Calculated properties

formula & symmetry & functional & theoretical band gap [eV] \\
\hline
Zn₂Pb₂SeSTe₂ & Pm, #6 & HSE06 & 1.63 \\